Calculated properties

- Mg2PbBi2 (space group P-3m1): optB86b-vdW formation enthalpy -0.16 eV atom⁻¹
- GaSiTe3 (space group P-31m), (10-11) surface: r2SCAN+rVV10 surface energy σ 0.24 J/m^2
- CuCd2GaTe4 (space group I-4): r2SCAN+rVV10 formation enthalpy -0.41 eV atom⁻¹
- Fe3(P2O7)2 (space group P21/c): r2SCAN+U (remark: without LO-TO splitting) maximum zone-center phonon frequency (no LO-TO splitting) 1245 cm⁻¹
- Ba4In6O13 (space group Iba2): perturbation theory (r2SCAN) high-frequency dielectric constant ε∞ used in the AMSET calculation 4.3
- Cu2CdGeTeSe3 (space group Cm): r2SCAN with independent particles and HSE06's gap, where absorption reaches 1 per μm absorption onset (α = 1 μm⁻¹) 0.83 eV
- Cu2BeSiTe4 (space group I-4), temperature: 300, bands: hse06, carriers: holes, doping: 19: phonons at Γ and the response to a field (r2SCAN) static dielectric constant used in AMSET 11.6, effective polar optical phonon energy 37 meV
- strontium orthoborate (Sr3(BO3)2) (space group R-3c): an optimally tuned hybrid with spin-orbit coupling theoretical bandgap energy 7.85 eV
- InAl2N3 (space group Cmc21): r²SCAN theoretical density 4.92 g cm⁻³, formation energy with respect to competing phases 8 meV/atom, cohesion energy 5.11 eV atom⁻¹
- BiMg2InN4 (space group Pmn21): HSE06 lattice thermal conductivity along the a axis at room temperature from the Boltzmann transport equation with HSE06 58.68 W m⁻¹ K⁻¹, b-axis lattice thermal conductivity at room temperature (HSE06, phonon BTE) 34.71 W m⁻¹ K⁻¹, lattice thermal conductivity along the c axis at room temperature (BTE, HSE06) 41.41 W m⁻¹ K⁻¹, phonon MFP at 50% of cumulative κL at room temperature from the HSE06 Boltzmann transport equation 304.9 nm, isotopically pure mean κL at room temperature (HSE06, BTE) 45.84 W m⁻¹ K⁻¹, four-phonon contribution to the total scattering rate of heat-carrying phonons at room temperature (HSE06) 3.94 %
- ordered Ga0.75Al0.25Sb (space group P-43m): HSE06 theoretical direct gap Eg^dir 1.09 eV
- YInS3 (space group P21/m): G0W0 with spin-orbit coupling theoretical bandgap energy 3.51 eV
- FeHfCl6 (space group P-31c): r2SCAN+U+rVV10 theoretical bandgap energy 3.03 eV
- ordered ZnTe0.5S0.5 (space group I-42d), (102) surface: r²SCAN ionization energy 5.77 eV
- MnGaSbO5 (space group Pbam), (201) surface: r2SCAN+U surface energy σ 0.58 J/m^2
- Ag2GeS3 (space group Cc), (101) surface: r²SCAN surface energy σ 0.35 J/m^2
- HoIr3Ge7 (space group R-3c), (11-20) surface: r2SCAN+rVV10 electron work function 4.17 eV
- Na3Sn2 (space group R-3m): r²SCAN bulk modulus K 23 GPa
- ErFe2Al (space group Pmma): r²SCAN (remark: 4f moments left out; the magnetic order is undecided) magnetic moment 1.05 μ_B/atom
- Cd2Ge2As3P (space group C2): r2SCAN+rVV10 formation enthalpy -0.14 eV atom⁻¹
- BiGaO3 (space group Pcca): r2SCAN+rVV10 V/N 13.7 Å3/atom
- CdInPSe (space group R3m): strained cells' stresses (r2SCAN) longitudinal elastic constant cl (input to AMSET) 91 GPa
- zinc tungstate (ZnWO4) (space group P2/c): r2SCAN's bands fitted to HSE06's (with spin-orbit coupling) band-gap energy of the bands employed, from HSE06 with spin-orbit coupling (SOC) 4.39 eV
- ordered Cs1.5Na0.5S (space group Ibam): r2SCAN+rVV10 V/N 36.1 Å3/atom